## KBF₄ in P2₁/m, monoclinic
DFT-r2SCAN results
theoretical electronic band gap: 9.11 eV

## TiN-gated HfO₂/SiO₂ (1.8 nm/0.7 nm) dielectric stack with 1 Al plus 1 Y on cap-plane sites
LDA results
VGS(th): -0.390 V
channel sheet density Ns: 17.9 10¹²/cm²
effective work function φ_eff: 3.81 eV
separation work: 5.77 J/m^2

## BaPt2 in P6/mmm
r²SCAN+rVV10 results
density ρ: 11.49 g/cm3
decomposition energy ΔEd (compound minus competing phases): 71 meV/atom
cohesive energy Ec: 5.62 eV per atom
density of states at the Fermi level: 0.10 per eV per atom

## AuThNTe in P4/nmm, tetragonal
r²SCAN+rVV10 results
density ρ: 11.01 g/cm3
cohesive energy Ec: 5.61 eV per atom

## CeOs2 in Fd-3m
DFT-PBE results
magnetic moment: 0.00 μB/atom

## CaMo6Se2S6 in R-3
DFT-r2SCAN results
atomic volume: 19.3 Å³ per atom

## Ba₅Pd₂H₃ in C2/m, monoclinic
DFT-r2SCAN results
density ρ: 5.08 g/cm3
cohesive energy Ec: 2.99 eV per atom
density of states at the Fermi level: 0.546 per eV per atom

## PbMg(CO₃)₂ in R-3, rhombohedral
DFT-HSE06 results
theoretical Eg (direct): 5.95 eV